[GGA-PBEsol] trigonal platinum sulfide PtS₂ (No. 164), two-dimensional (2D) nanosheet, 3 layers: electron effective mass = 0.38 electron masses
[DFT-LDA] trigonal B₆PN₅ (No. 157): electron effective mass = 0.39 electron masses
[GGA-PBE] Cd5STe4 (Cm): electron effective mass = 0.06 electron masses
[DFT-LDA] ScGe2SbS5 (P3m1) (remark: doubtful): electron effective mass = 0.76 electron masses
[GGA-PBE] GaAl5As3P3 (Pmm2): electron effective mass = 0.30 electron masses
[DFT-LDA] rhombohedral scandium gallium indium oxide ScGaIn₂O₆ (No. 146): electron effective mass = 0.27 electron masses
[DFT-LDA] Sn2ZrPtS4Se4, sheet: electron effective mass = 0.39 electron masses
[GGA-PBEsol] BaSrZrTiO6 (F-43m): electron effective mass = 0.58 electron masses
[r²SCAN] trigonal ordered K₀.₅Na₂.₅Sb (No. 156): electron effective mass = 0.13 electron masses
[GGA-PBEsol] tetragonal ordered Sr₀.₅Ca₀.₅Au₂O₄ (No. 82): electron effective mass = 2.09 electron masses
[GGA-PBEsol] KAgAlF5 (Pmmm): electron effective mass = 0.65 electron masses
[r²SCAN] Sc3InGa2N6 (Cm): electron effective mass = 0.49 electron masses
[DFT-LDA] ordered CrCl₁.₅Br₁.₅, two-dimensional (2D) nanosheet (remark: doubtful): electron effective mass = 2.87 electron masses
[r²SCAN] Ga7AlSbP2As5 (Pm): electron effective mass = 0.09 electron masses
[LDA (VWN)] berndtite (SnS₂) (No. 164): electron effective mass = 0.36 electron masses
[GGA-PBEsol] orthorhombic Li₃NbTe₂S₂ (No. 35): electron effective mass = 1.34 electron masses
[GGA-PBEsol] orthorhombic ordered Sc₀.₅In₀.₅N (No. 25) (remark: doubtful): electron effective mass = 0.30 electron masses
[rev-vdW-DF2] monoclinic ordered GeS₀.₅Se₀.₅ (No. 11): electron effective mass = 0.26 electron masses
[rVV10] orthorhombic ordered W₀.₅Mo₀.₅O₃ (No. 31), two-dimensional (2D) nanosheet, 2 layers: electron effective mass = 0.53 electron masses
[GGA-PBE] Pb6S5Se (C2/m): electron effective mass = 0.16 electron masses
[DFT-LDA] orthorhombic Sb₂Te₃ (No. 62): electron effective mass = 0.20 electron masses
[GGA-PBE] orthorhombic HfZr₂Ni₃Sn₃ intermetallic (No. 44) (remark: doubtful): electron effective mass = 0.54 electron masses
[PBE+D3(BJ)] tetradymite-type Sb₂SeTe₂, two-dimensional (2D) nanosheet, 1 layer: electron effective mass = 0.10 electron masses
[GGA-PBEsol] tetragonal ordered HfGe₀.₅Si₀.₅O₄ (No. 82): electron effective mass = 1.20 electron masses
[r²SCAN] monoclinic ordered Ge₁.₅SnSi₀.₅N₄ (No. 6): electron effective mass = 0.24 electron masses
[r2SCAN+rVV10+SOC] monoclinic tin platinum sulfide SnPtS₄ (No. 10), two-dimensional (2D) nanosheet, 3 layers: electron effective mass = 0.66 electron masses
[PBE+D3(BJ)] BiSbSTe2 (R3m): electron effective mass = 0.24 electron masses
[r²SCAN] orthorhombic ordered In₀.₅Al₀.₅P₀.₇₅As₀.₂₅ (No. 38): electron effective mass = 0.32 electron masses
[r²SCAN] In3AlP4 (Cm): electron effective mass = 0.12 electron masses
[GGA-PBEsol] rhombohedral indium gallium sulfide InGaS₃ (No. 161): electron effective mass = 0.07 electron masses
[r²SCAN] hexagonal Mg₂PCl (No. 187): electron effective mass = 0.32 electron masses
[GGA-PBEsol] HfGeSi4N8 (Pm): electron effective mass = 0.91 electron masses